{"compound": "orthorhombic V4Ni intermetallic", "space_group": "Fmmm", "method": "r2SCAN meta-GGA", "density of states within about 0.2 eV of the Fermi level [states/eV per atom]": 1.324}
{"compound": "orthorhombic CdSiAsP", "space_group": "I2_12_12_1", "method": "MACE-MPA-0 (machine-learned potential)", "formation energy [eV/atom]": -0.17}
{"compound": "tetragonal Sr6CSeCl6", "space_group": "P4/mmm", "method": "SevenNet-0 (machine-learned potential)", "lowest optical phonon at the zone centre (negative if imaginary) [cm⁻¹]": 30.02}
{"compound": "rhombohedral LaClAt2", "space_group": "R3m", "method": "HSE06+D3", "lattice constant a [Å]": 4.867, "lattice constant c [Å]": 23.38, "density [g/cm³]": 6.175, "mean distance to the nearest neighbour [Å]": 3.183}
{"compound": "tetragonal TaPd7 intermetallic", "space_group": "I4/mmm", "system": "biaxially strained by -1.5% in the (110) plane", "method": "GGA-PBEsol", "density of states within about 0.2 eV of the Fermi level [states/eV per atom]": 0.467, "energy relative to the unstrained cell [meV/atom]": 8.436, "mean in-plane stress, positive in tension [GPa]": -5.822}
{"compound": "tetragonal MnK2Cl4Br2", "space_group": "I4/mmm", "system": "[001] axis strained uniaxially by -1.2%", "method": "r2SCAN meta-GGA", "calculated band gap [eV]": 0.71}
{"compound": "Mg3Cd3Se4Te2", "space_group": "P3m1", "method": "PET-OMAD-S+D3(BJ) (machine-learned potential)", "formation energy [eV/atom]": -0.70}
{"compound": "CaLaRu4Ge4", "space_group": "P4/mmm", "method": "WC", "density of states within about 0.2 eV of the Fermi level [states/eV per atom]": 0.512}
{"compound": "cubic lithium iron carbide (LiFe3C)", "space_group": "Pm-3m", "method": "r2SCAN meta-GGA", "calculated band gap [eV]": 0.00}
{"compound": "rhombohedral Sc4Co2PdZn intermetallic", "space_group": "R-3m", "system": "spin-paired calculation", "method": "r2SCAN meta-GGA", "calculated band gap [eV]": 0.00}
{"compound": "C5FeO5", "space_group": "C2/c", "system": "at 1 GPa", "method": "DFT-LDA", "remark": "doubtful", "hole mass (harmonic mean over directions) [m_e]": 6.231}
{"compound": "BiSe2", "space_group": "P-1", "system": "at 1 GPa", "method": "HSE06+D3(BJ)", "calculated smallest direct gap [eV]": 0.850}
{"compound": "trigonal magnesium lead tin telluride (MgPb3Sn2Te6)", "space_group": "P3m1", "method": "GGA-PBEsol", "remark": "doubtful", "electron effective mass [m_e]": 0.17}
{"compound": "tetragonal plutonium silicide (Pu5Si3)", "space_group": "I4/mcm", "method": "BLYP+SOC", "magnetic moment [μB/atom]": 2.99}
{"compound": "tetragonal gold nickel antimonide (Au5NiSb)", "space_group": "P4/mmm", "system": "keeping the Au5NiAs lattice", "method": "DFT-LDA", "density of states within about 0.2 eV of the Fermi level [states/eV per atom]": 0.464}
{"compound": "monoclinic lead hafnium zirconium oxide (Pb2Hf2ZrO8)", "space_group": "C2/m", "method": "HSE06 hybrid DFT", "calculated band gap [eV]": 4.50}